DFT results

compound & symmetry & system & measured & functional & remark & result \\
\hline
Co5AgCu2 & Pm, No. 6 & under biaxial strain of +0.8% in the (100) plane & - & MACE-MPA-0 (machine-learned potential) & - & strain energy per atom 1.198 meV atom⁻¹; mean in-plane stress σ∥ (positive = tensile) 1.957 GPa \\
Ti2NiCu & P2_1/m, No. 11 & +0.75% [001] uniaxial strain & - & LDA & - & length of lattice vector a 6.036 angstrom; lattice parameter b 3.006 angstrom; lattice parameter c 6.470 angstrom; ρ_calc 6.946 g cm⁻³; mean nearest-neighbor separation 2.474 angstrom; minimum distance from Cu to its nearest neighbors 2.491 angstrom \\
Ba2HgCuO4 & P4/mmm & - & a = 3.89 Å (oxygen excess, O4+z) & PBEsol & - & length of lattice vector a 3.871 angstrom; lattice parameter c 9.626 angstrom; ρ_calc 6.938 g cm⁻³; mean nearest-neighbor separation 2.150 angstrom; minimum distance from Hg to its nearest neighbors 1.992 angstrom; maximum first-shell bond length around mercury 1.992 angstrom \\
TiPtS4 & P2/m, No. 10 & - & - & vdW-DF-C09 & - & calculated energy gap 0.23 eV \\
MnFe3 & P4/mmm & - & - & MEAM (force field) & without LO-TO splitting & maximum zone-center phonon frequency (no LO-TO splitting) 267 1/cm \\
Sr2PbSnO6 & Fm-3m, No. 225 & - & - & PBEsol & - & lowest zone-center optical phonon frequency (negative if imaginary) -207.1 1/cm \\
GeSb2S4 & - & sheet & - & PBEsol & doubtful: the gap is so narrow that the bands may be crossed or inverted & calculated energy gap 0.07 eV \\
Al2PbSnO6 & P4/mmm & - & - & SevenNet-l3i5 (machine-learned potential) & without LO-TO splitting & maximum zone-center phonon frequency (no LO-TO splitting) 747 1/cm \\
BiSbS2 & P3m1, No. 156 & +3.6% (0001) biaxial strain, out-of-plane dimension fixed & - & PBE+D3(BJ) & - & mean nearest-neighbor separation 2.824 angstrom; minimum distance from S to its nearest neighbors 2.757 angstrom; maximum first-shell bond length around sulfur 3.033 angstrom \\
Cr2Rh2O7 & Fd-3m, No. 227 & - & - & PBE+U & - & length of lattice vector a 9.601 angstrom \\
Cd3ZnSSe3 & R3m, No. 160 & - & - & Stillinger-Weber (force field) & - & modulus of rigidity (Hill average) 33.35 GPa; E_Hill 84.28 GPa; elastic stiffness c11 104.6 GPa; elastic stiffness c12 36.01 GPa; elastic stiffness c13 34.90 GPa; elastic stiffness c33 114.0 GPa \\
CuO & Fm-3m & - & - & LDA & - & electronic density of states near the Fermi level (within about 0.4 eV) 0.683 states/eV per atom; maximum phonon frequency at Γ (simulation cell) 410.3 1/cm \\